crystal	case	theory	remark	reaction barrier from the adsorbed state [eV]	TS energy relative to separated reactants [eV]
(101) surface of α-cristobalite SiO2 with 4.9 Si–H bonds per nm²	reaction Si-H* + SiMe3(NMe2) → Si-NMe2* + SiHMe3 (SiMe3(NMe2) = (dimethylamino)trimethylsilane), supercell area of 1.63 nm²	HSE06-D3(BJ)//r2SCAN+rVV10	r2SCAN+rVV10 missed its lab check on barriers	1.44	0.91